OFR2 gives tetragonal Hf3Si2 (space group P4/mbm, #127) (-3% (110) biaxial strain) a volume per atom of 17.0 A^3/atom.

r²SCAN gives KHI2 (space group I4/mcm) (-1.5% biaxial strain in the (001) plane) a volume per atom of 34.4 A^3/atom.